Calculated properties

- bare Ir(111), Cl atom (bonded to Si, and to Ir of the surface) of intact adsorbed SiMe3Cl, coverage 0.98 per nm²: PBEsol ΔSCF on r2SCAN+rVV10 geometries (remark: not checked against measurements; at best metastable, as a reacted form is lower) core-level Cl 2p3/2 binding-energy shift (relative to Cl bonded to Si in gaseous SiMe3Cl, after adding the adsorbate-free surface's work function) -0.47 eV
- pristine W(110), reaction MoOF4 → MoOF3* + F*, cell footprint 1.13 nm²: optB88-vdW//r2SCAN+rVV10 (remark: not checked against measurements; other bonds change too) ΔE_r for forming the adsorbed products from the non-interacting reactants -4.30 eV
- Mg+Ta co-substituted AlN in the zinc blende structure (cation site fractions: Mg 4.17%, Ta 2.08%), unstressed, disorder represented by a single Al₄₅Mg₂TaN₄₈ quasirandom cell: r2SCAN+rVV10 Q_Bader(Al), mean 2.49 e, Q_Bader(Ta), mean 2.50 e, Q_Bader(Mg), mean 1.69 e, Q_Bader(N), mean -2.46 e
- gas-phase reaction La(OtBu)3 → La(OtBu)2 + OtBu: ωB97M(2)//PBE0-D3(BJ) (remark: not checked against measurements) BDE_298 451.0 kJ mol⁻¹
- Ta₂C in No. 164, Si on the C site: r²SCAN partial charge on silicon from Bader analysis -0.99 e, atomic magnetic moment of silicon 0.0 Bohr magnetons, Ω_rel 11.4 Å3, d_min(Si-Ta) 2.35 angstrom
- C in Fd-3m, S on C's site: HSE max. stable charge state q 2 e, lowest stable charge state -1 e
- cubic Laves phase Au₂Bi, cell and coordinates from the r²SCAN meta-GGA: GGA-PBEsol ρ₀ × λ, isotropic constant electron mean free path 24.6 ×10⁻¹⁶ Ω m²
- gas-phase dissociative ionization e⁻ + Htriaz → (CH3)2CHNN⁺ (as loosely held pieces) + NHiPr + 2 e⁻, parent molecule: 1,3-diisopropyltriazene: r2SCAN-D4//ωB97X-D3(BJ) thermochemical reaction threshold ΔE(0 K) 8.42 eV
- VSi₂ in No. 180, Ti on the Si site: r²SCAN (remark: not checked against measurements) formation energy relative to the most stable Ti site in the extreme V-rich limit, where a native defect has zero formation energy 0.00 eV, formation energy relative to the most stable Ti site in the extreme Si-rich limit, where a native defect has zero formation energy 5.11 eV, defect formation energy relative to the lowest-energy Ti site, with chemical potentials halfway between their extremes 2.48 eV
- overlayer of NO on Si-terminated Mo₃Si(110), 1.35 nm² of surface per periodic cell: r2SCAN+rVV10//rev-vdW-DF2 (remark: not checked against measurements; may be too high, as it was run without spin) mean adsorption energy (per adsorbate, negative for favorable adsorption) at a surface density of 0.7 nm⁻² -2.17 eV, mean adsorption energy (per adsorbate, negative for favorable adsorption) at a surface density of 3.0 nm⁻² -2.18 eV, mean adsorption energy (per adsorbate, negative for favorable adsorption) at a surface density of 5.9 nm⁻² -2.17 eV, mean adsorption energy (per adsorbate, negative for favorable adsorption) at a surface density of 8.9 nm⁻² -2.09 eV
- SiMe3(OMe) adsorbed on hydroxylated α-Al2O3(0001), with 15.3 bridging OH per nm², undissociated, 0.73 molecules/nm²: RPBE-D3//r2SCAN+rVV10 (remark: not checked against measurements) adsorption energy, defined as E(adsorbate/surface) − E(surface) − E(free adsorbate) -0.77 eV
- gaseous ReOF4⁺, singlet, cation of: tetrafluorooxorhenium: ωB97X-D3(BJ) net atomic charge of rhenium in the Hirshfeld scheme 1.24 e, net atomic charge of oxygen in the Hirshfeld scheme -0.03 e, q_Hirshfeld per F atom -0.05 e
- gaseous BCl2(SMe): PBE0-D3(BJ) coordination bond length B-Cl, central atom to ligand 1.750 angstrom, coordination bond length B-S, central atom to ligand 1.776 angstrom, IAO atomic charge at the B centre 0.02 e, net atomic charge of the central boron atom by Bader partitioning 1.93 e
- TiBr4 adsorbed on bare Ru(0001), coverage 0.99 per nm², intact: r2SCAN+rVV10 (remark: this method missed its lab check; partly dissociated, with a bond stretched by over 18%) adsorption energy, defined as E(adsorbate/surface) − E(surface) − E(free adsorbate) -4.43 eV
- 1,3-dimethylimidazol-2-ylidene adsorbed on amorphous Si2N2O with 1.7 NH2, 3.4 OH and 3.4 NH per nm², coverage 0.85 per nm², intact: rev-vdW-DF2//r2SCAN+rVV10 (remark: not checked against measurements; one small patch, and a learned potential made the glass; the surface is metastable, as it has a lower form) adsorption energy, defined as E(adsorbate/surface) − E(surface) − E(free adsorbate) -1.03 eV
- gas-phase dissociative ionization e⁻ + Al(iBu)3 → Al(iBu)2 + iBu⁺ (rearranged) + 2 e⁻: B2GP-PLYP-D3(BJ)//ωB97X-D3(BJ) (remark: not checked against measurements) thermochemical reaction threshold ΔE(0 K) 9.80 eV